[HSE06 hybrid DFT] a Si vacancy near the interface of SiO2 on relaxed Si0.5Ge0.5(001), 8.9 Å into the Si0.5Ge0.5 from interface 2, at a site bonded to 2 Ge + 2 Si (remark: one site in one model; one charge is only metastable; a nearby site is lower; a lower state of another sort isn't counted; this method missed its lab check): transition level above valence band of Si0.5Ge0.5 (-2/-3) = 1.04 eV, transition level below conduction band of Si0.5Ge0.5 (-2/-3) = -0.12 eV, transition level above valence band of amorphous SiO2 (-2/-3) = 5.29 eV, transition level below conduction band of amorphous SiO2 (-2/-3) = 2.18 eV, transition level above valence band of Si0.5Ge0.5 (-3/-4) = 1.30 eV, transition level below conduction band of Si0.5Ge0.5 (-3/-4) = -0.38 eV